Computed values

crystal	symmetry	case	functional	work function [eV]
(210)-oriented CoZrSc$_{2}$ surface	Pnma	non-spin-polarized	PBEsol	3.3
(231)-oriented Zn$_{4}$Ir surface	I4/m	-	PBEsol	4.5
NiAuIn	Imma	(110) surface, no spin	r2SCAN	4.5
(101)-oriented Al$_{9}$Cu$_{2}$Sr surface	I4$_{1}$/amd	-	r2SCAN	3.7
(10$\bar{1}$3)-oriented ordered Mg$_{1.5}$Zn$_{0.5}$Au surface	P$\bar{3}$m1	-	r2SCAN	4.0
(10$\bar{1}$3)-oriented NbTiN$_{2}$ surface	P6$_{3}$/mmc	-	r2SCAN	3.3
(01$\bar{1}$5)-oriented Ru$_{4}$V$_{3}$Si surface	R$\bar{3}$m	-	r2SCAN	4.2
(10$\bar{1}$4)-oriented BiIn$_{2}$Te surface	R$\bar{3}$m	-	r2SCAN+rVV10	4.3
(211)-oriented W$_{4}$Ta$_{5}$ surface	I4/mmm	-	r2SCAN	4.3
(013)-oriented ZnCu$_{2}$Y$_{2}$ surface	Immm	-	r2SCAN	3.4
(11$\bar{2}$4)-oriented NiLaSb surface	P6$_{3}$/mmc	non-spin-polarized	r2SCAN	3.1
(100)-oriented NaCl-type ScAs surface	-	-	r2SCAN	4.3